Simulation summary

r2SCAN on HSE06 geometries run on gallium nitride (GaN), point defect Co_i, charge +1, spin 1, about C3v symmetry, nucleus: Ga with 4 N at 1.94 to 1.96 Å, 3.81 Å from the atom with the most spin, mean of 3 alike (remark: the isotropic part lacks core polarization; in a test radical the isotropic part was over 25% off the all-electron value) finished: isotropic hf interaction constant a of ⁶⁹Ga = -1.15 MHz, axial hyperfine coupling constant b of ⁶⁹Ga (with A∥ = a + 2b) = -0.35 MHz